{"compound": "HgBeS2", "space_group": "Pmn21", "method": "r2SCAN", "remark": "without LO-TO splitting", "top zone-centre optical mode [cm-1]": 557}
{"compound": "mullite-type BiMn2O5", "method": "HSE06", "ε_∞": 6.48, "n": 2.55, "birefringence magnitude": 0.287, "sub-gap reflectivity R": 0.190, "electronic polarisability [Å³ per formula unit]": 14.4}